Computed values

Q: What does r²SCAN give for an O atom (bonded to 2 In and 1 Zn; 3.54 Å from the defect) at an O vacancy (charge 0; the missing O was bonded to 1 Ga and 3 Zn; nearest metals Zn at 1.7 Å, Ga at 1.8 Å, Zn at 2.2 Å, Zn at 3.3 Å and Zn at 3.5 Å) in low-density non-crystalline InGaZnO4 (mass density 5.53 g/cm³) (remark: such values missed their lab check; a learned potential made the glass)?
A: The quadrupole coupling C_Q of ¹⁷O is 4.78 MHz and the field-gradient asymmetry η is 0.52.

Q: What does transition-state theory on rev-vdW-DF2 on r2SCAN+rVV10 geometries give for one H2O molecule in amorphous SiO2 of low density (remark: not checked against measurements; the glass is a bond-switching model; may hold only below about 10^5 Pa; uncertain by an order of magnitude or more; a real film may be far more permeable; in some cells what the saddle joins is unconfirmed, or a lower path may be missing, or the top is approximate, as no saddle converged, or one of the path's saddles is unconfirmed, so the barrier may be too low)?
A: The log10 of the permeability in mol/(m s Pa) (dilute gas, 25 °C, median over 5 cells) is -11.6.

Task: estimate the DD-PBE0 + transition-state theory with r2SCAN prefactors result for an O vacancy with two H inside, in amorphous InGaZnO (cation ratio In:Ga:Zn = 10:1:1) (averaged across sites) (remark: a learned potential made the glass; not checked against measurements; in r2SCAN it would probably ionise first at some sites; a larger cell would probably lower r2SCAN's barrier at most sites).
Answer: log10 of the lowest-barrier hop's rate per second (charge 0, from two H on metals to one H on metal and a hydroxyl, at 100 °C) -5.5, log10 of the lowest-barrier hop's rate per second (charge 0, from two H on metals to one H on metal and a hydroxyl, at 250 °C) -0.1 and log10 of the lowest-barrier hop's rate per second (charge 0, from two H on metals to one H on metal and a hydroxyl, at 400 °C) 2.9

Task: estimate the r2SCAN on HSE06 geometries result for the vacancy-C pair (V_Si–C_Si) in elemental silicon (Si) (charge +1, spin 1/2, about C3v symmetry, nucleus: Si with 4 Si at 2.35 to 2.38 Å, 3.4 Å from the atom with the most spin, mean of 3 alike) (remark: sensitive to the k-mesh).
Answer: net spin on the atom (in its Voronoi cell) 0.047 electrons

Task: estimate the r2SCAN+rVV10 result for atomic N adsorbed on amorphous HfO2 with 6.7 OH per nm² (coverage 0.84 per nm²) (remark: one small patch, and a learned potential made the glass; a bond of the surface opens).
Answer: shortest bond from adsorbate N to surface Hf 2.19 Å and shortest bond from adsorbate N to surface O 1.36 Å

Task: estimate the r2SCAN+rVV10 result for Ba-doped, O-deficient tetragonal HfO2 (P42/nmc) with Ba on 6.25% of cation sites and compensating vacancies on 3.12% of O sites (fully relaxed, single Hf30Ba2O62 SQS) (remark: the tetragonal cell is distorted, and is tetragonal only on average).
Answer: mean Bader charge of Ba 1.54 e, mean Bader charge of Hf 2.73 e and mean Bader charge of O -1.37 e

Task: estimate the transition-state theory on optB88-vdW//r2SCAN+rVV10 result for the reaction HfCp(NMe2)3 → C11H22HfN3* + H* (by C-H scission; HfCp(NMe2)3 = (cyclopentadienyl)tris(dimethylamido)hafnium) at a full inhibitor layer of C6H6 (bound by C6H6 → C6H6*; 2.5 per nm²) on bare Ru(0001) (1.57 nm² cell, gas at 10 Pa) (remark: not checked against measurements; assumes that the H is carried off; includes a rearrangement of the surface; the inhibitors move aside, over an unknown barrier; with estimated vibrations).
Answer: log10 of the net rate per site in s⁻¹, ignoring competing reactions (150 °C) -12.0, log10 of the net rate per site in s⁻¹, ignoring competing reactions (250 °C) -11.0 and log10 of the net rate per site in s⁻¹, ignoring competing reactions (350 °C) -10.4

Task: estimate the r2SCAN+rVV10 result for H2 adsorbed on amorphous TiO2 (4.1 OH per nm²) that has undergone O-H* + MoOF4 → O-MoOF3* + HF (simulation cell cross-section 1.46 nm²) (remark: one patch of a glass that a learned potential made; the reference surface relaxed to a lower form).
Answer: shortest distance from the molecule's H to the surface's Ti 2.56 Å and net Bader charge of the adsorbed molecule 0.01 e